{"formula": "α-cristobalite SiO2 (101) with silanol number αOH = 4.9 nm⁻² (single silanols)", "case": "C atom (in C4H13N2OSn; bonded to 3 H and N; one of 4 alike) of the adsorbed product of the step O-Sn(NMe2)3* + H2O → O-Sn(NMe2)2(OH)* + HNMe2 (earlier: Sn(NMe2)4 binds at O-H and loses NMe2 as HNMe2), adsorbate coverage of 0.61 per nm²", "xc": "HSE06 ΔSCF on r2SCAN+rVV10 geometries", "remark": "not checked against measurements; the product may have lower forms", "C 1s core-electron binding energy shift (ΔCEBE) relative to C attached to 3 H and one N in gaseous Sn(N(CH3)2)4 [eV]": 0.27}